DFT results

Crystal, Case, Method, Remark, Nuclear quadrupole coupling constant C_Q of ¹⁷O [MHz]
amorphous InGaZnO₄ with a low mass density of 5.53 g cm⁻³, "O atom (bonded to 1 In, 1 Ga and 1 Zn; 2.83 Å from the defect) (the lower in coupling of 2 such) at an O vacancy holding two H (charge 0; as two H on metals; the missing O was bonded to 3 In and 1 Ga; nearest metals Ga at 1.9 Å, In at 2.3 Å, In at 2.4 Å, In at 2.8 Å and In at 3.6 Å)", HSE06 on r2SCAN geometries, "such values missed their lab check; a learned potential made the glass; includes a lasting rearrangement of the glass; the sign means little, as η is near 1", -5.03